Calculations on HfO$_2$ (P2$_1$/c) (baddeleyite-type, a < b < c setting, β = 100°, fully relaxed uniaxial tension in the [100] direction) with DFT (r2SCAN) (remark: not checked against measurements) yield an engineering tensile strain at peak stress of 11.2 %.
With LAK on r2SCAN geometries, we obtain for an O atom (bonded to 4 Zn; 3.51 Å from the defect) at an O vacancy (charge 0; the missing O was bonded to 4 Zn; nearest metals Zn at 1.7 Å, Zn at 1.9 Å, Zn at 2.1 Å, Zn at 2.8 Å and Zn at 2.9 Å) in amorphous In-Zn oxide (In:Zn = 1:5) (remark: such values missed their lab check; a learned potential made the glass; it may ionize in a larger cell; the sign means little, as η is near 1) a C_Q(¹⁷O) of -2.09 MHz.
With LAK on r2SCAN geometries, we obtain for an In atom (bonded to 4 O; 3.44 Å from the defect) at an O vacancy holding two H (charge +2; as one H on metal and a hydroxyl; the missing O was bonded to 1 In, 1 Ga and 1 Zn; nearest metals Zn at 1.9 Å, In at 2.1 Å, Ga at 2.7 Å, Zn at 3.4 Å and Zn at 3.4 Å) in InGaZnO$_4$ (amorphous, low density, 5.53 g/cm³) (remark: such values missed their lab check, which had only other elements; a learned potential made the glass) a ¹¹⁵In NQCC (C_Q) of 317 MHz.
With r2SCAN+rVV10//rev-vdW-DF2, we obtain for BO adsorbed on Ru(10-15) (remark: the same calculation in rev-vdW-DF2 missed its lab check) a formation energy w.r.t. BH$_3$(g) + H$_2$O(g) + H$_2$(g) of -3.25 eV.
Calculations on the reaction O-[C4H12NSi]* + AlMe3 → O-AlMe2* + [C4H12NSi]Me (AlMe3 = trimethylaluminium) at a full inhibitor layer of bis(dimethylamino)dimethylsilane (bound by SiMe2(NMe2)2 + H* → SiC4H12N* + C2H7N; 2.1 per nm²) on amorphous SiO$_2$ surface bearing 4.1 OH groups per nm² (1.45 nm² surface unit cell, gas-phase pressure of 10 Pa) with transition-state theory on rev-vdW-DF2//r2SCAN+rVV10 (remark: not checked against measurements; one patch of a glass that a learned potential made; the slab has a lower form; with estimated vibrations) yield a log10 of the forward rate constant from the adsorbed state (s⁻¹) at 250 °C of -5.2.
Calculations on the reaction 6 MoOCl3(g) → Mo(s) + 4 MoOCl4(g) + MoO2Cl2(g) with RPBE//rev-vdW-DF2 (remark: this method missed its lab check, putting depositions too far uphill) yield an E$_{elec}$(products) − E$_{elec}$(reactants) of 0.40 eV, a free energy change of the reaction at 200 °C, 1 bar of each gas of 2.34 eV, a free energy change of the reaction at 300 °C, 1 bar of each gas of 2.73 eV and a free energy change of the reaction at 400 °C, 1 bar of each gas of 3.12 eV.
With optB88-vdW//rev-vdW-DF2, we obtain for the reaction B2* → 2 B* on Ni/Si-terminated NiSi(111) (remark: not checked against measurements) a ΔE$_{rxn}$ (species adsorbed separately) of -0.57 eV.
Calculations on the P21/c monoclinic phase of Hf$_{0.5}$Zr$_{0.5}$O$_2$ with Sn dopants occupying 18.8% of cation sites (stress-free, Hf$_{13}$Zr$_{13}$Sn$_6$O$_{64}$ SQS supercell, one configuration) with DFT (r2SCAN) (remark: not checked against measurements) yield a smallest pseudocubic lattice constant of 5.142 Å, an intermediate pseudocubic lattice constant of 5.143 Å and a longest pseudocubic lattice parameter of 5.374 Å.
With r2SCAN+rVV10, we obtain for a C atom (bonded to 2 O and C) of intact adsorbed acetic acid on bare Ir(111) (coverage 0.98 per nm²) a smallest bonded C–O distance of 1.24 Å, a C-O bond length (max) of 1.30 Å, a bonded C–C distance of 1.49 Å and a z − z(top heavy atom of the adsorbate-free surface) of 3.1 Å.
Calculations on a free-standing (111) slab of polar orthorhombic (Pca21) Hf$_{0.5}$Zr$_{0.5}$O$_2$ with 5 cation layers (spontaneous polarization along c, Hf/Zr/Hf/Zr plane sequence, 2 H$_2$O/45 Å² adsorbed on each face, 1 H⁺/45 Å² shifted from the + face to the − face) with r2SCAN+rVV10 (remark: not checked against measurements) yield a mean bond distance to the cations for 2-coordinate OH on the negatively polarised face of 2.14 Å, an average net Bader charge of 2-fold cation-coordinated OH at the negative polar surface of -0.69 e, a mean bond distance to the cations for 3-coordinate OH on the negatively polarised face of 2.27 Å and an average net Bader charge of 3-fold cation-coordinated OH at the negative polar surface of -0.69 e.
With HSE06 ΔSCF on r2SCAN geometries, we obtain for B on Si's site next to Pt on Si's site in diamond cubic Si (Fd-3m) (charge -1, atom: Si with 1 B at 2.01 Å and 3 Si at 2.35 to 2.38 Å, 2.0 Å from the defect) (remark: such values missed their lab check; one k-point can split like atoms by about 0.3 eV; the frozen core may make Si's shifts 10 to 20% too large) a binding-energy shift of the Si 2p photoemission peak from its position in the defect-free material of -0.54 eV.
With r2SCAN+rVV10, we obtain for the reaction H2O(g) → OH* + H* (dissociative adsorption; OH goes to the Si atom and H to the Ge atom) at neighbouring atoms of two dimers in one row (bare Si and bare Ge) on bare Si(001)-2×1 surface (surface cell area 2.36 nm²) (remark: this method missed its lab check on barriers; the adsorbed state is at another site; the path was followed in a higher electronic state) an E$_a$ from the adsorbed state of 0.48 eV.
With DFT (PBEsol), we obtain for Ca-doped polar orthorhombic Hf$_{0.5}$Zr$_{0.5}$O$_2$ (Pca2₁) with Ca on 3.12% of cation sites and charge-compensating vacancies on 1.56% of O sites (biaxially strained (+3%) (111) film, one Zr$_{16}$Hf$_{15}$CaO$_{63}$ special quasi-random supercell, monodomain state, direction 1 the long axis and direction 3 the polar axis, with P measured from fluorite) (remark: not checked against measurements) a stiffness coefficient C11 of 232 GPa, a stiffness coefficient C22 of 348 GPa, a stiffness coefficient C33 of 353 GPa, a stiffness coefficient C23 of 106 GPa, a stiffness coefficient C13 of 62 GPa and a stiffness coefficient C12 of 85 GPa.
With HSE06 on r2SCAN geometries, we obtain for an O atom (bonded to 1 Ga and 3 Zn; 3.35 Å from the defect) at an O vacancy (charge +2; the missing O was bonded to 1 Ga and 3 Zn; nearest metals Zn at 1.9 Å, Zn at 2.4 Å, Ga at 2.8 Å, Zn at 3.0 Å and Zn at 3.1 Å) in a-InGaZnO (In:Ga:Zn = 1:3:6) (remark: such values missed their lab check; a learned potential made the glass) a C_Q(¹⁷O) of 4.04 MHz.
With PBEsol ΔSCF on r2SCAN geometries, we obtain for Nb at the Al position in sapphire (Al$_2$O$_3$) (charge +2, atom: O with 1 Nb at 1.89 Å and 3 Al at 1.90 to 2.08 Å, 1.9 Å from the defect) (remark: such values missed their lab check) a binding-energy shift of the O 1s photoemission peak from its position in the defect-free material of 1.42 eV.
Calculations on a vertical heterostructure of one MoSe$_2$ monolayer on one polar α-In$_2$Se$_3$-type In$_2$S$_3$ monolayer (commensurate 2×2/√3×√3 heterobilayer, twist angle 30°, strain applied to the polar layer, whose dipole points away from MoSe$_2$ on its 6-fold coordinated face) with rev-vdW-DF2 (remark: not checked against measurements; rough, as the gap is nearly or fully closed) yield a valence band maximum with respect to the top-surface vacuum level of -5.538 eV and an E$_{CBM}$ − E$_{vac}$ (top side) of -5.512 eV.
Calculations on gaseous RhCp (name: (cyclopentadienyl)rhodium) with binary-encounter-Bethe (BEB) theory on Hartree-Fock orbitals with an ωB97M-V threshold (remark: not checked against measurements; Hartree-Fock's electronic state may differ from DFT's) yield a total electron-impact ionization cross section Q$_{ion}$(50 eV) of 16.7 Å², a total electron-impact ionization cross section Q$_{ion}$(70 eV) of 17.5 Å², a total electron-impact ionization cross section Q$_{ion}$(100 eV) of 17.0 Å², a total electron-impact ionization cross section Q$_{ion}$(200 eV) of 13.6 Å², a total electron-impact ionization cross section Q$_{ion}$(500 eV) of 8.05 Å² and a total electron-impact ionization cross section Q$_{ion}$(1000 eV) of 4.90 Å².
With ωB97M-V without VV10//ωB97X-D3(BJ), we obtain for gaseous SiF2I (name: difluoroiodosilyl radical) a μ$_{tot}$ of 1.10 D.
With ωB97X-D3(BJ), we obtain for gaseous CF3CF2CHF2⁺ (doublet, cation of: 1,1,1,2,2,3,3-heptafluoropropane) a minimum Hirshfeld atomic charge q(F) of -0.03 e, a highest Hirshfeld charge on any F atom of 0.06 e, a Hirshfeld charge summed over the atoms of the CH moiety of 0.40 e, an algebraically smallest Hirshfeld (stockholder) charge on an individual C atom not attached to H of 0.20 e, a highest Hirshfeld charge among C atoms not bonded to H of 0.24 e and a lowest Hirshfeld spin population (N$_α$ − N$_β$) on one F atom of 0.00.
Calculations on an isolated pair of neutral H and Li atoms (lowest electronic state found, spin-unrestricted) with scalar-relativistic r2SCAN (remark: spin-contaminated, so the true ground state's may differ) yield a number of spin-up minus spin-down electrons with the atoms 0.4 Å apart of 0.00 and a number of spin-up minus spin-down electrons with the atoms 0.45 Å apart of 0.00.
Calculations on the gas-phase reaction SiH3(dmae) → SiH3 + dmae (dmae: 2-dimethylaminoethoxo) with a collision-limit estimate on PBE0-D3(BJ) (remark: not checked against measurements) yield an upper bound on log10(k∞/s⁻¹) at 200 °C of -27.7, an upper bound on log10(k∞/s⁻¹) at 300 °C of -19.4 and an upper bound on log10(k∞/s⁻¹) at 400 °C of -13.6.